Formula & System & Functional & Remark & Result \\
\hline
amorphous InGaZnO$_{4}$ quenched at 3 K/ps & metal atom (of those within 4 Å) whose 1s level changes most at interstitial H (charge +1) & HSE06 on r2SCAN geometries & such values missed their lab check; a learned potential made the glass; most sites include a lasting rearrangement of the glass & size of the quadrupole coupling C_Q of ⁶⁷Zn (mean over 6 sites where that is Zn) 26.4 MHz; size of the quadrupole coupling C_Q of ⁶⁷Zn (lowest of 6 sites where that is Zn) 17.3 MHz; size of the quadrupole coupling C_Q of ⁶⁷Zn (highest of 6 sites where that is Zn) 44.2 MHz; scatter (1σ) of the size of the quadrupole coupling C_Q of ⁶⁷Zn (over 6 sites where that is Zn) 9.6 MHz \\
gallium zinc oxide (amorphous, 1 Ga per 5 Zn) & metal with a share of the trapped electrons at an O vacancy (charge 0) & r²SCAN & such values missed their lab check; a learned potential made the glass & size of the quadrupole coupling C_Q of ⁶⁷Zn (mean over 10 sites where that is Zn) 24.6 MHz; size of the quadrupole coupling C_Q of ⁶⁷Zn (lowest of 10 sites where that is Zn) 11.1 MHz; size of the quadrupole coupling C_Q of ⁶⁷Zn (highest of 10 sites where that is Zn) 40.0 MHz; scatter (1σ) of the size of the quadrupole coupling C_Q of ⁶⁷Zn (over 10 sites where that is Zn) 10.5 MHz; size of the quadrupole coupling C_Q of ⁶⁷Zn (mean over the 3 sites where it's bonded to 2 O) 38.3 MHz; size of the quadrupole coupling C_Q of ⁶⁷Zn (mean over the 7 sites where it's bonded to 3 O) 18.7 MHz \\